Simulation summary

We ran transition-state theory on r²SCAN+rVV10 on a single Co adatom at a B step (with a triangular microfacet) of Cu(111) (remark: this method missed its lab check on barriers; the prefactor is assumed, and may be tenfold off) and found that its push-out rate per path for descending the step at 25 °C is 6.6e+09 s⁻¹, its push-out rate per path for descending the step at 100 °C is 2.1e+10 s⁻¹ and its push-out rate per path for descending the step at 250 °C is 7.8e+10 s⁻¹.